crystal	system	theory	remark	result
oxidative addition reaction IrCl(CO)2 + Si2H6 → Ir(SiH3)2Cl(CO)2 in the gas phase	-	collision theory for hard spheres 5 Å across	not checked against measurements; no saddle was found, and the real rate may be far lower; one step's saddle wasn't found in DFT; may be far slower at low pressure	log10 k_∞ at 100 °C (upper limit, k_∞ in cm³ molecule⁻¹ s⁻¹) -9.5; log10 k_∞ at 200 °C (upper limit, k_∞ in cm³ molecule⁻¹ s⁻¹) -9.5; log10 k_∞ at 300 °C (upper limit, k_∞ in cm³ molecule⁻¹ s⁻¹) -9.4; log10 k_∞ at 400 °C (upper limit, k_∞ in cm³ molecule⁻¹ s⁻¹) -9.4
the gas-phase ligand exchange GaF3 + TiCl4 → GaClF2 + TiCl3F	-	collision theory for hard spheres 5 Å across	not checked against measurements; no saddle was found, and the real rate may be far lower	log10 k_∞ at 100 °C (upper limit, k_∞ in cm³ molecule⁻¹ s⁻¹) -9.6; log10 k_∞ at 200 °C (upper limit, k_∞ in cm³ molecule⁻¹ s⁻¹) -9.5; log10 k_∞ at 300 °C (upper limit, k_∞ in cm³ molecule⁻¹ s⁻¹) -9.5; log10 k_∞ at 400 °C (upper limit, k_∞ in cm³ molecule⁻¹ s⁻¹) -9.5
the gas-phase reaction CoCp(CO) + SiH(OSiH3)3 → CoH(Si(OSiH3)3)Cp(CO)	second reactant: a molecular model of a hydride; surface modeled: silica	collision-limit rate theory on PBE0-D3(BJ)//ωB97X-D3(BJ)	not checked against measurements; no saddle was found, and the real rate may be far lower; needs a change of spin, so may be far slower; the bond is only partly broken in the product	upper-bound log10 k_inf (singlet pathway, T = 100 °C, k_inf in cm3 molecule-1 s-1) -9.6; upper-bound log10 k_inf (singlet pathway, T = 200 °C, k_inf in cm3 molecule-1 s-1) -9.6; upper-bound log10 k_inf (singlet pathway, T = 300 °C, k_inf in cm3 molecule-1 s-1) -9.9; upper-bound log10 k_inf (singlet pathway, T = 400 °C, k_inf in cm3 molecule-1 s-1) -10.7
vapor-phase ligand metathesis of NbBr5 with AlI3 giving NbBr4I and AlBrI2	-	collision-limit rate theory on PBE0-D3(BJ)//ωB97X-D3(BJ)	not checked against measurements; no saddle was found, and the real rate may be far lower	log10 k_∞ at 100 °C (upper limit, k_∞ in cm³ molecule⁻¹ s⁻¹) -9.9; log10 k_∞ at 200 °C (upper limit, k_∞ in cm³ molecule⁻¹ s⁻¹) -9.8; log10 k_∞ at 300 °C (upper limit, k_∞ in cm³ molecule⁻¹ s⁻¹) -9.8; log10 k_∞ at 400 °C (upper limit, k_∞ in cm³ molecule⁻¹ s⁻¹) -9.7
gas-phase reaction Hf(CH3O)3Cp + Si(O)(OSiH3)2 → Hf(OSi(OCH3)(OSiH3)2)(CH3O)2Cp	second reactant: a molecular model of a silanone, which is an Si=O; surface modeled: silica	collision theory for hard spheres 5 Å across	not checked against measurements; no saddle was found, and the real rate may be far lower	log10 k_∞ at 100 °C (upper limit, k_∞ in cm³ molecule⁻¹ s⁻¹) -9.7; log10 k_∞ at 200 °C (upper limit, k_∞ in cm³ molecule⁻¹ s⁻¹) -9.6; log10 k_∞ at 300 °C (upper limit, k_∞ in cm³ molecule⁻¹ s⁻¹) -9.6; log10 k_∞ at 400 °C (upper limit, k_∞ in cm³ molecule⁻¹ s⁻¹) -9.5
protolytic cleavage of a ligand from PtCl2(CO)2 by HN(CH3)2 yielding Pt(N(CH3)2)Cl(CO)2 and HCl in the gas phase	-	collision-limit rate theory on ωB97M-V//ωB97X-D3(BJ)	this method missed its lab check on rates; no saddle was found, and the real rate may be far lower	log10 k_∞ at 100 °C (upper limit, k_∞ in cm³ molecule⁻¹ s⁻¹) -22.2; log10 k_∞ at 200 °C (upper limit, k_∞ in cm³ molecule⁻¹ s⁻¹) -19.8; log10 k_∞ at 300 °C (upper limit, k_∞ in cm³ molecule⁻¹ s⁻¹) -18.1; log10 k_∞ at 400 °C (upper limit, k_∞ in cm³ molecule⁻¹ s⁻¹) -17.0
the gas-phase ligand exchange AlH(CH3)2 + Zn(C2H5)2 → Al(C2H5)(CH3)2 + ZnH(C2H5)	-	collision-limit rate theory on PW6B95-D3(BJ)//ωB97X-D3(BJ)	not checked against measurements; no saddle was found, and the real rate may be far lower	log10 k_∞ at 100 °C (upper limit, k_∞ in cm³ molecule⁻¹ s⁻¹) -9.5; log10 k_∞ at 200 °C (upper limit, k_∞ in cm³ molecule⁻¹ s⁻¹) -9.4; log10 k_∞ at 300 °C (upper limit, k_∞ in cm³ molecule⁻¹ s⁻¹) -9.4; log10 k_∞ at 400 °C (upper limit, k_∞ in cm³ molecule⁻¹ s⁻¹) -9.3
vapor-phase ligand metathesis of MoO2Br2 with Al(CH3)2Cl giving MoO2BrCl and Al(CH3)2Br	-	collision-limit rate theory on r²SCAN-D4//ωB97X-D3(BJ)	not checked against measurements; no saddle was found, and the real rate may be far lower	log10 k_∞ at 100 °C (upper limit, k_∞ in cm³ molecule⁻¹ s⁻¹) -10.2; log10 k_∞ at 200 °C (upper limit, k_∞ in cm³ molecule⁻¹ s⁻¹) -10.0; log10 k_∞ at 300 °C (upper limit, k_∞ in cm³ molecule⁻¹ s⁻¹) -9.9; log10 k_∞ at 400 °C (upper limit, k_∞ in cm³ molecule⁻¹ s⁻¹) -9.8
oxidative addition reaction Co(CO)3 + SiH4 → CoH(SiH3)(CO)3 in the gas phase	-	collision-limit rate theory on ωB97M-V//ωB97X-D3(BJ)	this method missed its lab check on rates; no saddle was found, and the real rate may be far lower; one step's saddle wasn't found in DFT; may be far slower at low pressure; the bond is only partly broken in the product	log10 k_∞ at 100 °C (upper limit, k_∞ in cm³ molecule⁻¹ s⁻¹) -9.4; log10 k_∞ at 200 °C (upper limit, k_∞ in cm³ molecule⁻¹ s⁻¹) -9.3; log10 k_∞ at 300 °C (upper limit, k_∞ in cm³ molecule⁻¹ s⁻¹) -9.3; log10 k_∞ at 400 °C (upper limit, k_∞ in cm³ molecule⁻¹ s⁻¹) -9.4
gas-phase abstraction pathway from InF3 + SiCl3 to InF2 + SiCl3F	-	collision theory for hard spheres 5 Å across	not checked against measurements; no saddle was found, and the real rate may be far lower	log10 k_∞ at 100 °C (upper limit, k_∞ in cm³ molecule⁻¹ s⁻¹) -9.6; log10 k_∞ at 200 °C (upper limit, k_∞ in cm³ molecule⁻¹ s⁻¹) -9.5; log10 k_∞ at 300 °C (upper limit, k_∞ in cm³ molecule⁻¹ s⁻¹) -9.5; log10 k_∞ at 400 °C (upper limit, k_∞ in cm³ molecule⁻¹ s⁻¹) -9.5
protolytic elimination of HCl from NbCl5 + HCOOH to form Nb(HCOO)Cl4 in the gas phase	-	collision-limit rate theory on PW6B95-D3(BJ)//ωB97X-D3(BJ)	the same calculation in ωB97M-V missed its lab check on rates; no saddle was found, and the real rate may be far lower; a second search found a slower path, over a saddle	log10 k_∞ at 100 °C (upper limit, k_∞ in cm³ molecule⁻¹ s⁻¹) -9.6; log10 k_∞ at 200 °C (upper limit, k_∞ in cm³ molecule⁻¹ s⁻¹) -9.7; log10 k_∞ at 300 °C (upper limit, k_∞ in cm³ molecule⁻¹ s⁻¹) -9.7; log10 k_∞ at 400 °C (upper limit, k_∞ in cm³ molecule⁻¹ s⁻¹) -9.7
vapor-phase ligand metathesis of RuF5 with BH3 giving RuHF4 and BH2F	-	collision theory for hard spheres 5 Å across	not checked against measurements; no saddle was found, and the real rate may be far lower	log10 k_∞ at 100 °C (upper limit, k_∞ in cm³ molecule⁻¹ s⁻¹) -9.2; log10 k_∞ at 200 °C (upper limit, k_∞ in cm³ molecule⁻¹ s⁻¹) -9.2; log10 k_∞ at 300 °C (upper limit, k_∞ in cm³ molecule⁻¹ s⁻¹) -9.1; log10 k_∞ at 400 °C (upper limit, k_∞ in cm³ molecule⁻¹ s⁻¹) -9.1
gas-phase ligand-exchange reaction AlCl3 + SiH3N(CH3)2 → Al(N(CH3)2)Cl2 + SiH3Cl	-	collision-limit rate theory on PW6B95-D3(BJ)//ωB97X-D3(BJ)	not checked against measurements; no saddle was found, and the real rate may be far lower; the pair may be trapped as a complex	log10 k_∞ at 100 °C (upper limit, k_∞ in cm³ molecule⁻¹ s⁻¹) -11.4; log10 k_∞ at 200 °C (upper limit, k_∞ in cm³ molecule⁻¹ s⁻¹) -11.1; log10 k_∞ at 300 °C (upper limit, k_∞ in cm³ molecule⁻¹ s⁻¹) -10.9; log10 k_∞ at 400 °C (upper limit, k_∞ in cm³ molecule⁻¹ s⁻¹) -10.8
vapor-phase ligand metathesis of AlCl3 with Al(CH3)3 giving Al(CH3)Cl2 and Al(CH3)2Cl	-	collision theory for hard spheres 5 Å across	not checked against measurements; no saddle was found, and the real rate may be far lower; the pair may be trapped as a complex	log10 k_∞ at 100 °C (upper limit, k_∞ in cm³ molecule⁻¹ s⁻¹) -9.5; log10 k_∞ at 200 °C (upper limit, k_∞ in cm³ molecule⁻¹ s⁻¹) -9.4; log10 k_∞ at 300 °C (upper limit, k_∞ in cm³ molecule⁻¹ s⁻¹) -9.4; log10 k_∞ at 400 °C (upper limit, k_∞ in cm³ molecule⁻¹ s⁻¹) -9.4
gas-phase ligand exchange Mo(N(CH3)2)4 + Al(CH3)2Cl → Mo(N(CH3)2)3Cl + Al(N(CH3)2)(CH3)2	-	collision-limit rate theory on r²SCAN-D4//ωB97X-D3(BJ)	not checked against measurements; no saddle was found, and the real rate may be far lower	log10 k_∞ at 100 °C (upper limit, k_∞ in cm³ molecule⁻¹ s⁻¹) -10.3; log10 k_∞ at 200 °C (upper limit, k_∞ in cm³ molecule⁻¹ s⁻¹) -10.1; log10 k_∞ at 300 °C (upper limit, k_∞ in cm³ molecule⁻¹ s⁻¹) -9.9; log10 k_∞ at 400 °C (upper limit, k_∞ in cm³ molecule⁻¹ s⁻¹) -9.8
the gas-phase protolysis AlCl3 + CH3CH(CH3)OH → Al(CH3CH(CH3)O)Cl2 + HCl	-	collision-limit rate theory on PW6B95-D3(BJ)//ωB97X-D3(BJ)	the same calculation in ωB97M-V missed its lab check on rates; no saddle was found, and the real rate may be far lower; the pair may be trapped as a complex	log10 k_∞ at 100 °C (upper limit, k_∞ in cm³ molecule⁻¹ s⁻¹) -12.5; log10 k_∞ at 200 °C (upper limit, k_∞ in cm³ molecule⁻¹ s⁻¹) -12.1; log10 k_∞ at 300 °C (upper limit, k_∞ in cm³ molecule⁻¹ s⁻¹) -11.9; log10 k_∞ at 400 °C (upper limit, k_∞ in cm³ molecule⁻¹ s⁻¹) -11.8